First-principles data

NpLiS2 in I41/amd; r2SCAN; energy above hull: 36 meV/atom; cohesive energy: 4.86 eV/atom; density: 5.77 g/cm³; formation energy with spin-orbit coupling: -1.848 eV/atom
FeTiSbO6 in P-31c; r²SCAN+U; energy above hull: 109 meV/atom; density: 5.47 g/cm³; formation energy with spin-orbit coupling: -2.116 eV/atom
MnCoO4 in C2/c; r²SCAN+U; energy above hull: 152 meV/atom; density: 4.66 g/cm³
FeCoGe2O6 in C2/c; r²SCAN+U; energy above hull: 14 meV/atom; density: 5.26 g/cm³